Simulation summary

When a dilute Cu solute in Nb3B2 (P4/mbm, No. 127) is calculated with DFT-r2SCAN (remark: it replaces B; with a chemical potential of -1.78 eV for the replaced atom), the solution energy relative to the elemental solute is 0.99 eV.
When a dilute Ga solute in Ni4GeSi3 (P2_1/m, No. 11) is calculated with DFT-r2SCAN (remark: it replaces Ge; with a chemical potential of 0.0 eV for the replaced atom), the solution energy relative to the elemental solute is -0.32 eV.
We ran DFT-r2SCAN on a dilute Si solute in IrRu7O16 (Immm, No. 71) (remark: it replaces Ru; with a chemical potential of -1.38 eV for the replaced atom) and found that its solution energy relative to the elemental solute is -5.58 eV.
We ran DFT-r2SCAN on a dilute Rh solute in Sc4GeS2 (Cmcm, No. 63) (remark: it replaces Ge; with a chemical potential of -2.45 eV for the replaced atom) and found that its solution energy relative to the elemental solute is -1.86 eV.
We ran DFT-r2SCAN on a dilute Mn solute in Chevrel-phase Mo6SrS8 (remark: it replaces Sr; with a chemical potential of -4.06 eV for the replaced atom) and found that its solution energy relative to the elemental solute is -0.27 eV.
We ran DFT-r2SCAN on a dilute Cr solute in CoTiSi (Pnma, No. 62) (remark: it replaces Ti; with a chemical potential of -1.33 eV for the replaced atom) and found that its solution energy relative to the elemental solute is -0.09 eV.
When a dilute Al solute in titanium monoboride (TiB) (Pnma, No. 62) is calculated with DFT-r2SCAN (remark: it replaces B; with a chemical potential of -1.79 eV for the replaced atom), the solution energy relative to the elemental solute is 1.30 eV.
We ran DFT-r2SCAN on a dilute Hf solute in L12 Mn3Ge (Pm-3m, No. 221) (remark: it replaces Mn; with a chemical potential of -0.05 eV for the replaced atom) and found that its solution energy relative to the elemental solute is -0.05 eV.
We ran DFT-r2SCAN on a dilute P solute in Ti5Si (R32) (remark: it replaces Si; with a chemical potential of -2.14 eV for the replaced atom) and found that its solution energy relative to the elemental solute is -2.67 eV.
When a dilute Cr solute in TaMoN (P4/nmm) is calculated with DFT-r2SCAN (remark: it replaces Ta; with a chemical potential of -1.63 eV for the replaced atom), the solution energy relative to the elemental solute is 0.14 eV.
When dilute hafnium replacing nickel in dinickel boride (Ni2B) (I4/mcm, No. 140) is calculated with DFT-r2SCAN (remark: with a chemical potential of -0.31 eV for the replaced atom), the solution energy relative to the elemental solute is 0.00 eV.
When a dilute As solute in Ir3Ge7 (Im-3m, No. 229) is calculated with DFT-r2SCAN (remark: it replaces Ge; with a chemical potential of 0.0 eV for the replaced atom), the solution energy relative to the elemental solute is 0.45 eV.
When a dilute Mn solute in Al8Mo3 (C2/m, No. 12) is calculated with DFT-r2SCAN (remark: it replaces Mo; with a chemical potential of -0.94 eV for the replaced atom), the solution energy relative to the elemental solute is -0.11 eV.
We ran DFT-r2SCAN on a dilute Pt solute in molybdenum mononitride (MoN) (P6_3/mmc, No. 194) (remark: it replaces Mo; with a chemical potential of 0.0 eV for the replaced atom) and found that its solution energy relative to the elemental solute is 3.32 eV.
When a dilute Ga solute in ZrPtSi (Pnma) is calculated with DFT-r2SCAN (remark: it replaces Si; with a chemical potential of -1.29 eV for the replaced atom), the solution energy relative to the elemental solute is -0.64 eV.
We ran DFT-r2SCAN on a dilute Si solute in Sc2Te (Pnma) (remark: it replaces Te; with a chemical potential of -2.72 eV for the replaced atom) and found that its solution energy relative to the elemental solute is -2.26 eV.
When a dilute Co solute in titanium(III) nitride (TiN) is calculated with DFT-r2SCAN (remark: it replaces Ti; with a chemical potential of -2.86 eV for the replaced atom), the solution energy relative to the elemental solute is 0.94 eV.
We ran DFT-r2SCAN on a dilute Ga solute in Ni2Nb4N (Fd-3m, No. 227) (remark: it replaces Ni; with a chemical potential of -0.68 eV for the replaced atom) and found that its solution energy relative to the elemental solute is -1.21 eV.
When a dilute Zn solute in Ba2Nb5O9 (P4/mmm) is calculated with DFT-r2SCAN (remark: it replaces Nb; with a chemical potential of -0.64 eV for the replaced atom), the solution energy relative to the elemental solute is 1.41 eV.
We ran DFT-r2SCAN on a dilute Mn solute in V5S4 (I4/m, No. 87) (remark: it replaces V; with a chemical potential of 0.0 eV for the replaced atom) and found that its solution energy relative to the elemental solute is 0.52 eV.
When dilute oxygen replacing carbon in tungsten hemicarbide (W2C) (P-31m, No. 162) is calculated with DFT-r2SCAN (remark: with a chemical potential of -0.35 eV for the replaced atom), the solution energy relative to the elemental solute is -0.66 eV.
When a dilute Co solute in alpha-Zr (P63/mmc) is calculated with DFT-r2SCAN (remark: it replaces Zr), the solution energy relative to the elemental solute is 1.12 eV, the solution enthalpy at the solid solubility limit is 1.76 eV, the change in volume on solute incorporation is -13.5 Å³ per solute atom and the impurity moment μ_imp is 2.0 μB.
When a dilute Ni solute in ThSi2-type yttrium disilicide is calculated with DFT-r2SCAN (remark: it replaces Si; with a chemical potential of 0.0 eV for the replaced atom), the solution energy relative to the elemental solute is -2.32 eV.
We ran r2SCAN+rVV10 on a dilute Cu solute in NiAs-type scandium monotelluride (remark: it replaces Te; with a chemical potential of -2.6 eV for the replaced atom) and found that its solution energy relative to the elemental solute is 0.46 eV.